First-principles data

r²SCAN+SOC gives the (110) monoclinic Zr8C3N2 surface (C2/m) (16.7-Å-thick slab) a density of states within about 0.2 eV of the Fermi energy of 0.561 states/eV per atom. r²SCAN+SOC gives tetragonal LaAu2Zn2 (I4/mmm) a density of states within about 0.2 eV of the Fermi energy of 0.548 states/eV per atom. HSE06 predicts that the (010) surface of Pd5Ag (Cmmm) (17.6 Å film) (remark: doubtful) has a density of states within about 0.2 eV of the Fermi energy of 0.868 states/eV per atom. mBEEF predicts that the (0001) hexagonal Mg2PdAl surface (P6_3/mmc) (8.6-Å-thick slab) has a density of states within about 0.2 eV of the Fermi energy of 0.317 states/eV per atom.